LAK on r²SCAN geometries gives an O atom (bonded to 2 Ga and 2 Zn at 1.89 to 2.11 Å) in amorphous Ga-Zn oxide (Ga:Zn = 1:1) (defect-free, quenched sample 7) (remark: such values missed their lab check; a learned potential made the glass) a C_Q(¹⁷O) of 2.44 MHz. LAK on r²SCAN geometries gives an O atom (bonded to 5 In at 2.12 to 2.62 Å) in amorphous In-Zn mixed oxide with a molar In-to-Zn ratio of 5:1 (defect-free quenched configuration #4) (remark: such values missed their lab check; a learned potential made the glass) a C_Q(¹⁷O) of 3.55 MHz. HSE06 on r²SCAN geometries gives an O atom (neighbours Ga at 1.80 Å (which has 4 O), Ga at 1.80 Å (4 O); 2.58 Å from the defect) at an O vacancy with one H 2.9 Å away (charge -1; as H on metal; the missing O was bonded to 3 Ga; the metals nearest to the vacant site are Ga at 1.5 Å, Ga at 1.6 Å, Ga at 2.1 Å, Ga at 3.1 Å and Ga at 3.5 Å) in amorphous Ga-Zn oxide (Ga:Zn = 5:1) (remark: such values missed their lab check; a learned potential made the glass; metals trap two of the electrons) a C_Q(¹⁷O) of -7.00 MHz and an asymmetry parameter of the nuclear quadrupole interaction of 0.10. r²SCAN with semicore states predicts that an O atom (bonded to 2 In and 1 Ga at 1.81 to 2.24 Å) in amorphous indium gallium zinc oxide with an atomic ratio of In:Ga:Zn = 5:1:3 (defect-free quenched configuration #5) (remark: such values missed their lab check; a learned potential made the glass; the sign means little, as η is near 1) has a C_Q(¹⁷O) of -2.70 MHz.